Crystal; Space group; System; Theory; Result
SrRhIrSi2; I-4m2; -; HSE06; computed band gap 0.00 eV
Sr3Ca4Sn3N2; Cmmm; 119Sn Mössbauer spectrum; r2SCAN; mean isomer shift against CaSnO3 or SnO2 1.97 mm/s